{"formula": "4H-SiC", "sg": "P63mc", "case": "F on C's site next to vanadium (V, which isn't a vacancy) on Si's site, 4H polytype, charge +2, spin 1, on the hexagonal site of C and the quasi-cubic site of Si, about C1 symmetry, nucleus: C with 3 Si at 1.86 to 1.87 Å and 1 V at 2.03 Å, 2.03 Å from the atom with the most spin", "xc": "PBEsol on HSE06 geometries", "carbon-13 contact hyperfine coupling [MHz]": -12.9, "axial component b of the carbon-13 hyperfine tensor (A∥ = a + 2b) [MHz]": -0.50, "spin-up minus spin-down electron count in the atom's Voronoi cell [electrons]": -0.001}
{"formula": "carbon (C)", "sg": "Fd-3m, cubic", "case": "Si_C-N_C complex, charge 0, spin 1/2, about Cs symmetry, nucleus: C with 4 C at 1.49 to 1.55 Å, 1.49 Å from the atom with the most spin", "xc": "r²SCAN on HSE06 geometries", "remark": "in a test radical the isotropic part was over 25% off the all-electron value", "carbon-13 contact hyperfine coupling [MHz]": -18.0, "axial component b of the carbon-13 hyperfine tensor (A∥ = a + 2b) [MHz]": 0.80}